Computed values

Crystal	Space group	Theory	Remark	Highest-frequency Γ mode without LO–TO splitting [cm⁻¹]
Ir5Cr	Cmmm, orthorhombic	r2SCAN	without LO-TO splitting	254